Relaxed structures from a DFT study of a Si vacancy near the interface of HfO2 on Si(001)

They can include metastable forms and reference structures, such as a clean host or a free molecule. Learned potentials proposed many of the starting structures, and made any amorphous part.

A periodic cell (H4Hf39O90Si103, charge +2), relaxed in r2SCAN:
236
Lattice="10.8885 0 0 0 10.8885 0 -0.3885 -0.5417 31.6355" pbc="T T T"
O 6.563 9.622 0.041
O 1.383 9.363 0.182
O 1.21 4.148 0.313
Si 7.678 8.408 0.399
Si 0.193 10.471 0.398
Si 2.424 3.071 0.549
Si 5.459 10.777 0.496
Si 5.866 4.964 0.727
Si 0.002 5.197 0.652
Si 2.452 8.233 0.692
Si 7.495 3.172 0.769
Si 1.258 1.313 1.685
Si 9.375 9.48 1.726
Si 6.609 1.355 1.938
Si 9.335 4.04 1.948
Si 4.005 4.096 1.94
Si 6.728 6.798 1.892
Si 3.982 9.527 1.884
Si 1.189 6.756 1.972
Si 2.581 0.017 3.18
Si 8.072 -0.028 3.17
Si 10.754 2.609 3.156
Si 5.32 8.127 3.232
Si 10.675 8.152 3.213
Si 5.246 2.668 3.317
Si 2.624 5.442 3.289
Si 8.075 5.481 3.303
Si 1.214 4.007 4.547
Si 1.195 9.527 4.53
Si 3.897 1.315 4.638
Si 9.411 1.315 4.577
Si 6.656 4.079 4.585
Si 3.96 6.818 4.642
Si 6.692 9.493 4.564
Si 9.41 6.809 4.654
Si 5.317 -0.044 5.929
Si 10.736 -0.038 5.946
Si 8.003 2.697 5.931
Si 2.55 8.169 5.933
Si 2.55 2.696 5.967
Si 5.311 5.396 5.993
Si 10.772 5.426 5.953
Si 8.035 8.136 5.996
Si 9.432 4.005 7.248
Si 1.191 1.333 7.289
Si 6.66 1.326 7.301
Si 3.915 4.057 7.326
Si 1.234 6.776 7.319
Si 6.64 6.792 7.331
Si 3.938 9.505 7.271
Si 9.374 9.513 7.33
Si 2.576 -0.02 8.645
Si 5.321 2.715 8.648
Si 8.008 -0.023 8.684
Si 10.73 2.709 8.693
Si 2.577 5.424 8.698
Si 5.279 8.133 8.689
Si 10.709 8.112 8.653
Si 3.913 1.347 10.013
Si 9.382 1.339 10.023
Si 1.208 4.054 10.048
Si 6.7 4.11 9.977
Si 1.222 9.495 9.995
Si 6.61 9.517 10.034
Si 3.937 6.784 10.052
Si 9.361 6.782 10.056
Si -0.113 -0.014 11.342
Si 8.077 2.785 11.33
Si 5.232 -0.015 11.384
Si 2.564 2.681 11.402
Si 5.339 5.429 11.369
Si 10.703 5.391 11.396
Si 7.906 8.073 11.359
Si 2.564 8.159 11.372
Si 6.58 1.466 12.601
Si 9.375 9.475 12.568
Si 3.959 4.036 12.717
Si 1.231 6.79 12.717
Si 1.206 1.326 12.795
Si 9.373 4.068 12.82
Si 6.626 6.731 12.835
Si 3.885 9.501 12.788
Si 7.993 0.052 13.771
Si 10.683 8.145 13.968
Si 5.288 2.713 14.134
Si 2.647 5.423 14.074
Si 5.214 8.099 14.143
Si 2.547 -0.026 14.196
Si -0.115 2.725 14.171
Si 7.998 5.372 14.226
Si 6.675 9.619 15.129
Si 9.241 1.315 15.28
Si 9.462 6.772 15.424
Si 1.12 9.423 15.43
Si 3.966 1.319 15.55
Si 1.316 4.101 15.501
Si 6.6 4.029 15.62
Si 3.914 6.735 15.628
Si 8.096 8.356 16.429
Si 10.319 10.602 16.554
Si 5.544 -0.004 16.744
Si 0.339 5.869 16.719
Si 1.981 7.625 16.66
Si 7.69 2.288 16.785
Si 2.901 2.966 16.88
Si 5.131 5.211 17.101
O 9.168 9.488 17.176
O 6.638 1.109 17.31
O 6.929 7.683 17.286
O 4.014 4.029 17.538
O 4.975 9.901 17.932
O 10.57 0.433 18.004
H 8.42 2.814 17.961
H 2.175 8.058 18.059
O 2.323 2.305 18.247
O -0.018 5.398 18.213
O 5.719 5.771 18.515
Hf 5.956 8.002 19.043
Hf 9.216 10.231 19.303
O 7.71 8.974 19.381
Hf 0.984 1.398 19.461
O 1.649 10.288 19.518
O 3.889 7.884 19.559
Hf 3.652 9.998 19.694
O 10.557 2.835 19.77
O 8.56 6.145 19.82
O 8.069 0.895 19.863
O 4.321 1.055 19.914
O 5.968 3.015 20.003
Hf 10.095 4.853 19.965
Hf 3.941 3.163 20.226
O 10.103 8.736 20.284
Hf 6.819 4.949 20.445
O 2.469 4.545 20.475
O 5.476 9.709 20.589
O 8.492 3.773 20.656
O 6.506 7.126 20.742
O 10.471 0.373 20.772
Hf 6.234 0.875 20.76
O 4.802 5.051 21.046
O 2.08 1.964 21.058
Hf 3.315 6.604 21.125
Hf 8.378 7.846 21.162
Hf 9.191 2.002 21.376
O 0.332 5.273 21.531
Hf 0.839 9.567 21.464
O 1.503 7.638 21.567
O 2.929 10.068 21.617
O 7.606 9.894 21.867
O 7.286 1.935 22.163
O 4.055 2.859 22.243
Hf 1.639 3.804 22.277
O 4.397 7.663 22.31
O 9.118 6.341 22.397
O -0.241 2.818 22.548
O 6.887 4.939 22.486
O 5.231 0.444 22.627
Hf 3.188 0.857 22.74
Hf 5.683 9.095 22.738
O 10.158 8.729 22.827
O 3.022 5.422 22.922
Hf 0.14 6.758 22.99
Hf 5.01 4.519 23.225
O 7.405 7.965 23.24
O 1.051 -0.269 23.261
O 9.2 0.769 23.382
O 2.021 2.248 23.668
Hf 8.604 9.753 23.706
O 0.843 5.031 24.044
Hf 7.817 6.01 24.009
Hf 0.191 1.47 24.081
Hf 6.775 1.492 24.079
O 1.616 7.714 24.334
O 6.012 3.26 24.404
O 6.653 10.356 24.435
O 3.286 -0.265 24.48
O 5.704 5.994 24.502
O 4.956 8.577 24.736
O 9.91 6.653 24.824
Hf 2.602 5.974 24.933
O 3.652 4.221 25.079
O 8.527 4.417 25.193
Hf 1.636 9.569 25.234
O 0.228 2.849 25.533
O 5.105 1.345 25.559
O 7.987 1.514 25.749
O 8.855 9.609 25.692
O 0.713 0.391 25.79
Hf 10.489 4.789 25.751
O 7.625 7.026 25.849
Hf 4.799 10.274 25.856
Hf 5.647 7.247 26.095
Hf 4.353 2.982 26.412
O 1.386 5.621 26.524
O 3.634 6.806 26.489
Hf 9.389 7.762 26.558
O 0.336 8.697 26.727
O 3.06 9.446 26.746
Hf 7.764 3.298 26.823
O 5.902 4.201 26.891
O 6.215 9.196 27.037
Hf 7.999 -0.117 27.285
O 2.477 2.689 27.342
O 9.744 3.372 27.347
Hf 0.457 1.82 27.353
O 9.881 5.981 27.501
O 4.471 0.332 27.917
O 9.809 0.479 27.865
O 7.086 1.719 27.995
Hf 2.264 6.623 28.09
O 6.063 6.749 28.13
O 8.875 8.882 28.21
O 1.418 0.202 28.543
O 7.799 4.341 28.732
O 3.633 5.293 28.707
Hf -0.091 9.703 28.674
Hf 3.095 9.897 28.706
O 4.702 2.958 28.756
Hf 5.821 4.892 28.87
Hf 10.042 4.609 29.01
O 1.642 8.427 28.976
O 0.496 2.956 29.097
O 6.95 -0.421 29.16
Hf 2.473 3.608 29.156
O 1.156 5.341 29.182
Hf 6.407 8.503 29.16
Hf 5.616 1.167 29.254
O 4.451 8.595 29.363
O 7.514 7.392 30.512
O 10.217 10.204 30.526
O 2.77 2.428 30.749
O 4.591 0.14 30.782
O 5.378 4.836 30.81
H 7.335 2.257 30.946
O 9.772 5.104 30.93
H 2.708 7.003 31.177

A periodic cell (H4Hf39O90Si103, charge +2), relaxed in HSE06:
236
Lattice="10.8885 0 0 0 10.8885 0 -0.3885 -0.5417 31.6355" pbc="T T T"
O 6.591 9.652 0.133
O 1.405 9.377 0.21
O 1.217 4.148 0.357
Si 7.686 8.426 0.433
Si 0.207 10.474 0.412
Si 2.428 3.07 0.58
Si 5.509 10.819 0.568
Si 0.012 5.203 0.67
Si 2.473 8.254 0.729
Si 7.517 3.179 0.828
Si 5.886 4.957 0.752
Si 1.261 1.317 1.71
Si 9.394 9.484 1.749
Si 6.734 6.804 1.908
Si 4.001 9.554 1.913
Si 6.644 1.373 2.017
Si 4.019 4.095 1.958
Si 9.351 4.06 1.984
Si 1.202 6.765 1.987
Si 2.587 0.028 3.204
Si 8.101 -0.032 3.213
Si 10.765 2.617 3.178
Si 5.329 8.135 3.249
Si 10.689 8.157 3.234
Si 2.638 5.448 3.302
Si 8.08 5.495 3.325
Si 5.252 2.682 3.354
Si 1.204 9.533 4.547
Si 9.43 1.322 4.605
Si 1.229 4.012 4.559
Si 6.662 4.096 4.605
Si 6.705 9.488 4.589
Si 3.902 1.322 4.662
Si 3.97 6.825 4.656
Si 9.416 6.82 4.673
Si 5.324 -0.043 5.939
Si 7.999 2.696 5.937
Si 2.558 8.174 5.942
Si 10.749 -0.035 5.965
Si 2.555 2.703 5.982
Si 5.314 5.403 6.009
Si 10.786 5.437 5.956
Si 8.043 8.132 6.024
Si 9.464 3.981 7.228
Si 1.2 1.338 7.302
Si 6.662 1.328 7.309
Si 3.917 4.064 7.335
Si 1.244 6.782 7.326
Si 3.946 9.505 7.279
Si 9.377 9.524 7.342
Si 6.642 6.784 7.36
Si 2.589 -0.015 8.648
Si 5.322 2.721 8.647
Si 10.726 8.13 8.65
Si 8.009 -0.016 8.691
Si 10.738 2.706 8.705
Si 2.582 5.43 8.704
Si 5.28 8.138 8.7
Si 9.378 1.346 10.027
Si 3.92 1.354 10.013
Si 1.213 4.059 10.048
Si 6.702 4.136 9.953
Si 1.229 9.509 9.997
Si 6.608 9.527 10.035
Si 3.934 6.793 10.057
Si 9.403 6.829 10.097
Si -0.114 -0.007 11.338
Si 8.072 2.802 11.313
Si 5.231 -0.01 11.384
Si 2.563 2.681 11.395
Si 5.338 5.436 11.359
Si 10.712 5.384 11.403
Si 7.893 8.082 11.362
Si 2.563 8.168 11.371
Si 6.582 1.477 12.585
Si 9.376 9.478 12.56
Si 3.961 4.036 12.699
Si 1.232 6.796 12.712
Si 1.205 1.327 12.787
Si 9.368 4.068 12.814
Si 6.621 6.731 12.831
Si 3.884 9.505 12.784
Si 7.986 0.055 13.751
Si 10.679 8.144 13.957
Si 5.284 2.714 14.115
Si 2.647 5.42 14.054
Si 5.209 8.099 14.132
Si 2.542 -0.026 14.185
Si -0.119 2.722 14.156
Si 7.995 5.374 14.214
Si 6.672 9.62 15.114
Si 9.239 1.308 15.261
Si 9.456 6.775 15.411
Si 1.114 9.42 15.414
Si 3.963 1.32 15.528
Si 1.313 4.101 15.478
Si 6.592 4.03 15.598
Si 3.91 6.727 15.604
Si 8.088 8.359 16.412
Si 10.311 10.594 16.541
Si 1.976 7.613 16.629
Si 5.534 -0.003 16.724
Si 7.681 2.285 16.749
Si 0.33 5.863 16.696
Si 2.895 2.963 16.855
Si 5.123 5.207 17.079
O 9.161 9.485 17.163
O 6.629 1.113 17.273
O 6.924 7.696 17.277
O 4.006 4.027 17.501
H 8.408 2.806 17.928
O 4.965 9.916 17.919
O 10.567 0.418 17.991
H 2.188 8.038 18.028
O 2.312 2.295 18.214
O -0.034 5.39 18.185
O 5.709 5.767 18.491
Hf 5.957 7.995 19.035
Hf 9.215 10.219 19.292
Hf 0.986 1.389 19.442
O 7.715 8.957 19.383
O 1.652 10.285 19.507
O 3.888 7.885 19.55
Hf 3.655 9.995 19.69
O 10.557 2.822 19.76
O 8.564 6.13 19.828
O 8.066 0.874 19.864
O 4.318 1.052 19.928
Hf 10.095 4.839 19.945
O 5.962 3.005 20.019
Hf 3.941 3.159 20.238
O 10.098 8.732 20.282
O 2.471 4.545 20.477
Hf 6.819 4.938 20.451
O 8.495 3.761 20.638
O 5.478 9.704 20.579
O 6.507 7.109 20.725
O 10.474 0.365 20.752
Hf 6.232 0.868 20.764
O 2.081 1.969 21.039
O 4.802 5.042 21.046
Hf 3.314 6.598 21.121
Hf 8.374 7.833 21.157
Hf 9.192 1.992 21.36
O 0.322 5.26 21.52
Hf 0.833 9.556 21.453
O 1.496 7.627 21.562
O 2.919 10.065 21.606
O 7.595 9.875 21.873
O 7.295 1.914 22.165
O 4.042 2.856 22.246
Hf 1.63 3.796 22.27
O 4.396 7.658 22.298
O 9.113 6.335 22.402
O -0.244 2.8 22.538
O 6.884 4.928 22.487
O 5.226 0.438 22.622
Hf 3.182 0.849 22.727
Hf 5.681 9.084 22.736
O 10.153 8.718 22.822
O 3.019 5.418 22.918
Hf 0.132 6.746 22.984
Hf 5.005 4.513 23.224
O 7.4 7.952 23.237
O 1.049 -0.283 23.254
O 9.206 0.747 23.382
O 2.011 2.234 23.65
Hf 8.595 9.737 23.702
O 0.838 5.021 24.037
Hf 7.812 5.997 24.012
Hf 0.188 1.457 24.071
Hf 6.764 1.482 24.078
O 1.604 7.697 24.33
O 5.994 3.242 24.395
O 6.642 10.346 24.428
O 3.287 -0.277 24.466
O 5.708 5.979 24.503
O 4.96 8.557 24.732
O 9.902 6.631 24.823
Hf 2.591 5.958 24.926
O 3.65 4.213 25.074
O 8.521 4.402 25.2
Hf 1.629 9.559 25.21
O 0.217 2.83 25.527
O 5.101 1.332 25.571
Hf 10.48 4.77 25.748
O 8.836 9.587 25.689
O 0.717 0.382 25.776
O 7.969 1.498 25.752
Hf 4.801 10.256 25.84
O 7.62 7.008 25.855
Hf 5.643 7.228 26.099
Hf 4.345 2.971 26.409
O 1.381 5.595 26.515
O 3.625 6.78 26.488
Hf 9.39 7.746 26.552
O 0.322 8.7 26.71
O 3.061 9.42 26.71
Hf 7.763 3.281 26.837
O 5.899 4.172 26.902
O 6.195 9.167 27.034
Hf 8.004 -0.13 27.285
Hf 0.459 1.802 27.344
O 2.475 2.669 27.344
O 9.748 3.361 27.346
O 9.888 5.965 27.501
O 4.466 0.302 27.925
O 9.816 0.457 27.861
O 7.106 1.703 28.013
Hf 2.253 6.575 28.082
O 6.034 6.731 28.145
O 8.884 8.867 28.204
O 1.418 0.171 28.532
O 7.797 4.329 28.729
O 3.628 5.259 28.715
Hf -0.099 9.684 28.674
Hf 3.076 9.86 28.651
O 4.699 2.93 28.76
Hf 5.809 4.863 28.881
O 1.64 8.385 28.943
Hf 10.042 4.587 29.014
O 6.955 -0.446 29.14
O 0.493 2.929 29.091
Hf 2.468 3.573 29.167
O 1.156 5.302 29.181
Hf 6.396 8.49 29.156
Hf 5.622 1.138 29.256
O 4.458 8.646 29.411
O 7.491 7.421 30.541
O 10.24 10.187 30.536
O 2.751 2.417 30.773
O 5.403 4.796 30.827
O 4.705 0.223 30.87
O 9.791 5.081 30.936
H 7.377 2.25 31.017
H 2.727 7.023 31.216

A periodic cell (H4Hf39O90Si103, charge +1, net moment 1 μB), relaxed in HSE06:
236
Lattice="10.8885 0 0 0 10.8885 0 -0.3885 -0.5417 31.6355" pbc="T T T"
O 6.57 9.61 0.087
O 1.387 9.34 0.221
O 1.211 4.127 0.349
Si 7.671 8.386 0.431
Si 0.194 10.444 0.426
Si 2.418 3.045 0.581
Si 5.492 10.776 0.561
Si 0.001 5.175 0.68
Si 7.496 3.122 0.849
Si 5.877 4.918 0.762
Si 2.449 8.217 0.753
Si 1.253 1.288 1.712
Si 9.373 9.444 1.756
Si 6.722 6.77 1.917
Si 3.992 9.514 1.923
Si 6.625 1.308 2.039
Si 9.335 4.024 1.983
Si 4.007 4.062 1.964
Si 1.176 6.73 2.014
Si 2.576 -0.004 3.208
Si 10.747 2.58 3.176
Si 2.634 5.421 3.312
Si 8.069 5.459 3.334
Si 5.321 8.098 3.27
Si 10.657 8.123 3.26
Si 8.071 10.772 3.255
Si 5.237 2.643 3.36
Si 1.224 3.971 4.548
Si 9.42 1.269 4.598
Si 6.638 4.07 4.614
Si 1.19 9.502 4.554
Si 3.896 1.279 4.67
Si 3.965 6.787 4.676
Si 9.381 6.786 4.709
Si 6.707 9.38 4.676
Si 7.983 2.651 5.919
Si 10.812 5.43 5.943
Si 2.556 8.155 5.947
Si 5.322 -0.081 5.953
Si 10.72 -0.085 5.977
Si 2.53 2.656 5.974
Si 5.296 5.378 6.037
Si 7.989 7.971 6.171
Si 9.566 3.862 7.117
Si 1.195 1.287 7.302
Si 6.641 1.314 7.322
Si 3.876 4.028 7.317
Si 1.239 6.786 7.344
Si 3.956 9.465 7.299
Si 9.353 9.467 7.362
Si 6.662 6.479 7.622
Si 5.31 2.745 8.644
Si 2.616 -0.018 8.657
Si 8 -0.029 8.691
Si 10.761 2.684 8.712
Si 2.583 5.428 8.702
Si 5.285 8.091 8.705
Si 10.751 8.15 8.69
Si 6.696 4.387 9.671
Si 3.933 1.373 10.008
Si 9.337 1.384 10.018
Si 9.412 6.807 10.049
Si 6.606 9.506 10.036
Si 1.228 9.553 10.002
Si 1.208 4.078 10.055
Si 3.898 6.821 10.078
Si 8.011 2.955 11.17
Si -0.134 0.04 11.335
Si 5.337 5.453 11.315
Si 5.249 0.011 11.377
Si 2.568 2.701 11.39
Si 10.74 5.444 11.409
Si 7.952 8.104 11.351
Si 2.549 8.211 11.389
Si 6.605 1.562 12.512
Si 9.361 9.528 12.565
Si 3.972 4.074 12.677
Si 1.246 6.819 12.731
Si 1.201 1.361 12.78
Si 9.355 4.107 12.754
Si 6.628 6.761 12.787
Si 3.892 9.54 12.782
Si 7.99 0.139 13.722
Si 10.679 8.185 13.949
Si 5.288 2.74 14.086
Si -0.133 2.767 14.127
Si 2.674 5.454 14.056
Si 5.227 8.129 14.113
Si 2.542 0.009 14.18
Si 7.995 5.406 14.181
Si 6.68 9.676 15.081
Si 9.24 1.357 15.259
Si 9.452 6.808 15.393
Si 1.116 9.453 15.408
Si 3.969 1.355 15.518
Si 1.315 4.136 15.461
Si 6.593 4.059 15.572
Si 3.931 6.763 15.603
Si 8.089 8.403 16.382
Si 10.313 -0.257 16.526
Si 1.983 7.644 16.617
Si 5.539 0.027 16.711
Si 7.677 2.324 16.741
Si 0.33 5.897 16.679
Si 2.902 3 16.849
Si 5.137 5.237 17.068
O 9.161 9.523 17.158
O 6.631 1.144 17.273
O 6.927 7.748 17.263
O 4.012 4.064 17.511
H 8.381 2.856 17.931
O 4.976 9.946 17.921
O 10.573 0.446 17.987
H 2.184 8.065 18.02
O 2.332 2.336 18.226
O -0.029 5.424 18.177
O 5.738 5.789 18.486
Hf 5.966 8.02 19.016
Hf 9.221 10.238 19.278
Hf 0.991 1.41 19.426
O 7.72 8.978 19.388
O 1.659 10.309 19.505
O 3.897 7.905 19.551
Hf 3.663 10.014 19.678
O 10.564 2.845 19.758
O 8.572 6.156 19.832
O 8.068 0.889 19.863
O 4.312 1.075 19.93
Hf 10.103 4.863 19.927
O 5.958 3.023 20.022
Hf 3.931 3.182 20.212
O 10.102 8.756 20.282
Hf 6.819 4.965 20.435
O 2.467 4.571 20.475
O 8.495 3.783 20.618
O 5.48 9.734 20.583
O 10.479 0.388 20.746
O 6.51 7.133 20.718
Hf 6.23 0.901 20.756
O 2.076 1.99 21.035
O 4.8 5.066 21.032
Hf 3.319 6.621 21.116
Hf 8.374 7.853 21.154
Hf 9.196 2.018 21.344
Hf 0.836 9.579 21.446
O 0.318 5.277 21.518
O 1.498 7.647 21.562
O 2.922 10.086 21.601
O 7.596 9.886 21.882
O 7.306 1.934 22.16
O 4.032 2.884 22.231
Hf 1.633 3.812 22.264
O 4.4 7.677 22.299
O 9.113 6.357 22.409
O -0.245 2.816 22.538
O 6.881 4.954 22.476
O 5.232 0.471 22.622
Hf 3.186 0.873 22.716
Hf 5.683 9.106 22.733
O 10.156 8.735 22.826
O 3.022 5.435 22.918
Hf 0.134 6.762 22.983
Hf 5.006 4.528 23.213
O 7.396 7.964 23.243
O 1.05 -0.267 23.251
O 9.203 0.76 23.394
O 2.012 2.249 23.647
Hf 8.597 9.748 23.706
O 0.839 5.035 24.039
Hf 7.811 6.01 24.012
Hf 0.188 1.472 24.067
Hf 6.771 1.494 24.071
O 1.609 7.709 24.333
O 5.996 3.251 24.372
O 6.635 10.359 24.427
O 3.292 -0.26 24.461
O 5.707 5.987 24.507
O 4.959 8.568 24.737
O 9.904 6.641 24.827
Hf 2.593 5.967 24.928
O 3.651 4.222 25.08
O 8.519 4.411 25.206
Hf 1.632 9.574 25.208
O 0.217 2.841 25.528
O 5.104 1.348 25.58
O 8.825 9.594 25.695
O 0.715 0.395 25.774
O 7.962 1.503 25.76
Hf 10.48 4.781 25.751
Hf 4.802 10.27 25.841
O 7.62 7.018 25.856
Hf 5.644 7.241 26.104
Hf 4.338 2.979 26.42
O 1.383 5.607 26.52
O 3.626 6.79 26.493
Hf 9.39 7.755 26.555
O 0.318 8.715 26.703
O 3.058 9.44 26.71
Hf 7.764 3.281 26.843
O 5.9 4.169 26.906
O 6.192 9.175 27.04
Hf 7.998 -0.13 27.297
Hf 0.454 1.808 27.346
O 9.749 3.367 27.347
O 2.47 2.673 27.35
O 9.887 5.973 27.505
O 4.47 0.304 27.934
O 9.813 0.463 27.866
O 7.108 1.703 28.029
Hf 2.262 6.58 28.091
O 6.037 6.731 28.148
O 8.885 8.872 28.208
O 1.415 0.177 28.534
O 7.8 4.33 28.731
O 3.632 5.257 28.722
Hf -0.099 9.689 28.681
Hf 3.076 9.868 28.658
O 4.697 2.927 28.761
Hf 5.812 4.862 28.891
O 1.635 8.391 28.939
Hf 10.042 4.592 29.02
O 0.49 2.933 29.093
O 6.949 -0.451 29.151
Hf 2.465 3.572 29.178
O 1.158 5.305 29.184
Hf 6.382 8.485 29.179
Hf 5.622 1.139 29.273
O 4.436 8.616 29.391
O 7.484 7.384 30.534
O 10.24 10.167 30.544
O 2.745 2.402 30.771
O 5.411 4.761 30.833
O 4.685 0.185 30.861
O 9.79 5.066 30.941
H 7.341 2.195 31.031
H 2.694 6.977 31.237

A periodic cell (H4Hf39O90Si103), relaxed in HSE06:
236
Lattice="10.8885 0 0 0 10.8885 0 -0.3885 -0.5417 31.6355" pbc="T T T"
O 6.564 9.637 0.088
O 1.383 9.381 0.232
O 1.233 4.179 0.355
Si 7.687 8.438 0.468
Si 0.193 10.488 0.455
Si 2.425 3.082 0.615
Si 5.497 10.807 0.591
Si 0.001 5.203 0.698
Si 5.887 4.953 0.78
Si 2.438 8.252 0.774
Si 7.497 3.154 0.872
Si 1.247 1.332 1.743
Si 9.37 9.526 1.815
Si 6.745 6.803 1.935
Si 3.993 9.544 1.937
Si 4.023 4.102 1.993
Si 9.34 4.053 2.008
Si 1.159 6.769 2.032
Si 6.63 1.343 2.073
Si 2.583 0.033 3.221
Si 10.741 2.618 3.221
Si 8.087 -0.017 3.346
Si 2.618 5.451 3.326
Si 5.34 8.138 3.278
Si 10.647 8.163 3.29
Si 5.264 2.689 3.403
Si 8.082 5.493 3.369
Si 1.211 4.019 4.582
Si 1.182 9.555 4.564
Si 3.906 1.313 4.684
Si 9.396 1.418 4.732
Si 6.672 4.105 4.683
Si 3.963 6.828 4.66
Si 6.717 9.414 4.705
Si 9.399 6.809 4.755
Si 2.584 8.216 5.925
Si 5.353 -0.024 5.972
Si 10.707 -0.044 5.993
Si 2.513 2.667 5.977
Si -0.069 5.438 5.997
Si 5.256 5.404 6.027
Si 8.077 2.896 6.149
Si 7.967 7.965 6.204
Si 1.169 1.326 7.326
Si 6.683 1.385 7.333
Si 3.864 4.027 7.314
Si 1.292 6.823 7.301
Si 3.963 9.514 7.294
Si 9.357 9.465 7.364
Si 9.466 4.381 7.607
Si 6.585 6.459 7.648
Si 2.581 -0.021 8.642
Si 8.009 -0.02 8.687
Si 5.273 2.723 8.654
Si 10.76 2.743 8.695
Si 2.576 5.427 8.698
Si 5.245 8.099 8.688
Si 10.764 8.11 8.659
Si 6.609 4.401 9.647
Si 9.442 6.451 9.687
Si 3.937 1.309 10.004
Si 9.35 1.408 9.997
Si 6.642 9.447 10
Si 1.207 9.528 9.988
Si 1.266 4.014 10.069
Si 3.881 6.818 10.078
Si 7.979 2.953 11.13
Si 8.009 7.889 11.133
Si 10.733 0.014 11.31
Si -0.125 5.395 11.345
Si 5.285 5.412 11.318
Si 5.278 -0.052 11.355
Si 2.598 2.631 11.4
Si 2.531 8.197 11.382
Si 9.347 9.39 12.431
Si 6.614 1.521 12.483
Si 3.964 4.02 12.69
Si 9.36 4.077 12.708
Si 6.653 6.712 12.715
Si 1.234 6.777 12.698
Si 1.197 1.31 12.765
Si 3.901 9.503 12.766
Si 7.989 0.025 13.627
Si 10.67 8.146 13.908
Si 2.649 5.402 14.038
Si -0.142 2.722 14.094
Si 5.304 2.692 14.079
Si 8.004 5.369 14.143
Si 5.252 8.078 14.065
Si 2.547 -0.03 14.166
Si 6.681 9.63 15.055
Si 9.237 1.262 15.174
Si 9.451 6.775 15.365
Si 1.114 9.41 15.376
Si 3.97 1.319 15.511
Si 1.295 4.091 15.454
Si 6.614 4.019 15.554
Si 3.942 6.712 15.559
Si 8.097 8.371 16.362
Si 10.32 10.593 16.503
Si 1.994 7.602 16.579
Si 5.545 -0.011 16.691
Si 7.7 2.255 16.674
Si 0.327 5.867 16.661
Si 2.905 2.972 16.838
Si 5.148 5.202 17.048
O 6.646 1.099 17.25
O 9.166 9.491 17.152
O 6.946 7.723 17.264
O 4.018 4.034 17.504
H 8.457 2.758 17.847
O 4.992 9.915 17.92
O 10.574 0.427 17.964
H 2.2 8.036 17.979
O 2.339 2.323 18.229
O -0.035 5.423 18.172
O 5.737 5.767 18.472
Hf 5.964 8.008 18.992
Hf 9.216 10.228 19.26
Hf 0.987 1.398 19.41
O 7.708 8.976 19.388
O 1.659 10.3 19.505
O 3.894 7.897 19.551
Hf 3.666 10.006 19.674
O 10.564 2.839 19.75
O 8.574 6.153 19.839
O 8.066 0.878 19.858
O 4.313 1.067 19.924
Hf 10.105 4.859 19.918
O 5.951 3.016 20.029
Hf 3.922 3.175 20.199
O 10.09 8.754 20.284
Hf 6.812 4.961 20.425
O 2.461 4.568 20.472
O 8.491 3.776 20.602
O 5.471 9.732 20.593
O 10.475 0.382 20.734
O 6.503 7.124 20.702
Hf 6.23 0.893 20.756
O 2.07 1.982 21.026
O 4.794 5.064 21.027
Hf 3.319 6.619 21.115
Hf 8.361 7.849 21.15
Hf 9.196 2.014 21.331
Hf 0.832 9.579 21.445
O 0.31 5.274 21.518
O 1.493 7.646 21.563
O 2.92 10.083 21.6
O 7.583 9.891 21.889
O 7.312 1.929 22.156
O 4.015 2.889 22.225
Hf 1.632 3.809 22.259
O 4.4 7.673 22.302
O 9.109 6.364 22.416
O -0.25 2.81 22.532
O 6.877 4.964 22.47
O 5.227 0.48 22.623
Hf 3.179 0.873 22.714
Hf 5.673 9.113 22.74
O 10.158 8.74 22.834
O 3.017 5.433 22.92
Hf 0.131 6.761 22.985
O 1.051 -0.261 23.248
Hf 5.004 4.531 23.209
O 7.385 7.965 23.24
O 9.2 0.755 23.4
O 2.006 2.251 23.646
Hf 8.592 9.745 23.707
O 0.835 5.036 24.041
Hf 7.804 6.013 24.016
Hf 0.183 1.473 24.069
Hf 6.773 1.497 24.07
O 1.611 7.709 24.336
O 6.002 3.253 24.35
O 6.626 10.363 24.43
O 3.293 -0.256 24.462
O 5.702 5.988 24.514
O 4.955 8.57 24.748
O 9.901 6.645 24.832
Hf 2.593 5.965 24.933
O 3.65 4.218 25.091
O 8.513 4.416 25.21
Hf 1.63 9.575 25.214
O 0.212 2.844 25.531
O 5.102 1.361 25.591
O 8.817 9.597 25.697
O 0.717 0.4 25.775
O 7.957 1.508 25.764
Hf 10.474 4.785 25.758
Hf 4.802 10.278 25.849
O 7.618 7.025 25.859
Hf 5.644 7.247 26.118
Hf 4.327 2.98 26.445
O 1.38 5.61 26.523
O 3.624 6.791 26.5
Hf 9.393 7.763 26.561
O 0.318 8.72 26.699
O 3.057 9.448 26.715
Hf 7.758 3.286 26.852
O 5.894 4.172 26.91
O 6.188 9.185 27.048
Hf 7.993 -0.127 27.304
Hf 0.448 1.813 27.353
O 2.461 2.678 27.37
O 9.745 3.372 27.351
O 9.882 5.979 27.51
O 4.466 0.315 27.947
O 9.809 0.467 27.872
O 7.109 1.708 28.035
Hf 2.256 6.583 28.098
O 6.038 6.744 28.17
O 8.887 8.88 28.214
O 1.409 0.184 28.541
O 7.795 4.337 28.734
O 3.624 5.26 28.73
Hf -0.107 9.7 28.71
Hf 3.073 9.875 28.665
O 4.695 2.935 28.773
Hf 5.804 4.869 28.905
O 1.626 8.397 28.939
Hf 10.033 4.597 29.033
O 0.478 2.936 29.103
O 6.948 -0.444 29.156
Hf 2.45 3.578 29.203
O 1.149 5.311 29.185
Hf 6.383 8.495 29.216
Hf 5.623 1.148 29.291
O 4.43 8.629 29.401
O 7.516 7.436 30.566
O 10.238 10.194 30.561
O 2.741 2.421 30.793
O 5.423 4.79 30.842
O 4.699 0.214 30.879
O 9.791 5.073 30.946
H 7.327 2.22 31.047
H 2.675 7.014 31.25
